Calculated properties

yttrium–cesium neutral-atom pair in isolation, lowest state identified, negative values mean the cesium end is negative / scalar-relativistic r²SCAN / dipole moment (0.8 Å apart) 1.57 D / dipole moment (0.9 Å apart) 2.57 D / dipole moment (1 Å apart) 2.86 D / dipole moment (1.1 Å apart) 2.68 D / dipole moment (1.2 Å apart) 1.55 D / dipole moment (1.3 Å apart) 0.55 D
clean (111) facet of Cu, reaction CF3C2H4SH → C3H4F3S* + H* (by C-H scission), A = 0.88 nm² per cell / rev-vdW-DF2//r²SCAN+rVV10 (remark: not checked against measurements) / reaction energy (from the separated reactants to the adsorbed products, with the surface annealed) 0.00 eV
one Co atom on a free-standing trigonal-prismatic (1H) MoTe$_2$ monolayer lacking one Te atom in the upper face and the Te atom directly beneath it, at the top of the penetration barrier / r²SCAN+rVV10 / distance from the sheet's mid-plane 0.96 Å / Bader charge of Co -0.26 e / Hirshfeld moment of Co 1.62 μB / net spin moment 1 μB / shortest Co-Mo distance 2.32 Å / deformation energy of the sheet 1.77 eV
Si(110), with one H on each top Si atom, after adsorbing 3.2 HF per nm², removal of one surface atom as SiF3(g), 1.25 nm² cell / rev-vdW-DF2//r²SCAN+rVV10 (remark: not checked against measurements; a rebuilt layer, which a real surface needn't reach; an upper bound) / removal energy (at the easiest site found, with any ligands taken from the surface) 2.95 eV
amorphous multicomponent oxide with In, Ga and Zn cations in a mole ratio of 3:1:1, O atom (bonded to 2 In, 1 Ga and 1 Zn at 1.91 to 2.51 Å), sample 3, generated by quenching, no defect introduced / HSE06 on r²SCAN geometries (remark: such values missed their lab check; a learned potential made the glass) / quadrupole coupling C_Q of ¹⁷O 2.04 MHz
amorphous Ga-Zn-O with Ga:Zn = 1:5, Ga atom (neighbours O at 1.84, 1.85 and 1.85 Å; nearest metal Zn at 3.13 Å; 1.65 Å from the defect) with the most spin in its sphere at an O vacancy (charge +1; the missing O was bonded to 2 Ga and 1 Zn; nearest metals Ga at 1.6 Å, Ga at 1.9 Å, Zn at 2.2 Å, Zn at 3.0 Å and Zn at 3.4 Å) / LAK on r²SCAN geometries (remark: a learned potential made the glass; the structure isn't a minimum in HSE06; this form is never the stable one in HSE06) / net s spin on the atom (in its PAW sphere) 0.056 electrons / net p spin on the atom (in its PAW sphere) 0.084 electrons / net d spin on the atom (in its PAW sphere) 0.010 electrons
aqueous oxidation of the Si-H bond of Si(OH)-H on an edge of a ten-atom cage cut from silicon and capped with H, as on a (100) face (a cluster model of silicon) by HO2⁻, 1 M etchant, +3 explicit H2O, multi-step oxidation / ωB97M-V/C-PCM//B3LYP-D4 (remark: this method missed its lab check) / Gibbs energy of the reactant complex relative to the separated reactants (25 °C) -17.4 kJ/mol / Gibbs energy of the first transition state relative to the separated reactants (Si-O forms, 25 °C) 15.3 kJ/mol / Gibbs energy of the intermediate relative to the separated reactants (adduct, 25 °C) -12.9 kJ/mol / Gibbs energy of the product complex relative to the separated reactants (25 °C) -452.5 kJ/mol
SiC (F-43m), C vacancy at the C core of the Lomer edge dislocation, Burgers vector 1/2⟨110⟩, line along ⟨110⟩, glide plane (001), core structure: 5/7 ring, one defect per 12.3 Å of line / HSE06 on r²SCAN geometries (remark: not checked against measurements; the crystal between the cell's cores is strongly sheared) / most stable charge state (at the core, Fermi level at mid-gap) 2 e / most stable charge state (in the bulk, Fermi level at mid-gap) 2 e / transition level above the bulk valence band (+2/+1, at the core) 1.45 eV / transition level above the bulk valence band (+1/0, at the core) 1.56 eV / transition level above the bulk valence band (0/-1, at the core) 2.07 eV / transition level above the bulk valence band (+2/+1, in the bulk) 1.75 eV
niobium phosphide (NbP) (I4$_1$md), freestanding [110]-oriented nanowire, 0.78 nm in diameter,, 14 atoms/cell, cell formula Nb$_7$P$_7$ / PBEsol on rescaled r²SCAN geometries (remark: not checked against measurements) / excess energy over the bulk crystal (0 K) 1.206 eV/atom / excess energy per nominal surface area (0 K) 2.38 J/m²
uncovered (110) face of molybdenum, surface Mo atom (bonded to H and 10 Mo; level with the adsorbate-free surface's top heavy atom; one of 6 alike) beside reacted PH3 (split into P (on Mo) and 3 × H (on Mo)), θ = 0.89 nm⁻² / r²SCAN on r²SCAN+rVV10 geometries (remark: other products may be lower) / Bader charge of Mo (ground state) 0.07 e / Bader charge of Mo (with the core hole, counting its charge) -0.36 e / range of the initial-state Mo 3d5/2 shifts over the like atoms (highest less lowest) 0.09 eV
Al$_3$Ir (P6$_3$/mmc), r²SCAN geometry / r²SCAN + SOC + Boltzmann transport with a constant mean free path (remark: not checked against measurements) / transverse orbital magnetoresistance Δρ/ρ (averaged over three axes, with field times mean free path at 100 T nm) 0.54 % / transverse orbital magnetoresistance Δρ/ρ (averaged over three axes, with field times mean free path at 1000 T nm) 24 % / longitudinal orbital magnetoresistance Δρ/ρ (averaged over three axes, with field times mean free path at 100 T nm) 0.084 % / longitudinal orbital magnetoresistance Δρ/ρ (averaged over three axes, with field times mean free path at 1000 T nm) 3.2 %
amorphous In-Ga-Zn oxide (In:Ga:Zn = 5:1:6), O atom (bonded to 2 In and 2 Zn; 3.28 Å from the defect) at an O vacancy (charge 0; the missing O was bonded to 3 In and 1 Zn; nearest metals In at 1.5 Å, Zn at 1.8 Å, In at 2.3 Å, In at 2.9 Å and Zn at 3.3 Å) / r2SCAN (remark: not checked against measurements; a learned potential made the glass; with the core hole its sign may differ) / initial-state O 1s binding-energy shift (relative to its element's mean in the defect-free film) 0.23 eV / initial-state O 1s binding-energy shift (relative to the same atom without the defect) -0.05 eV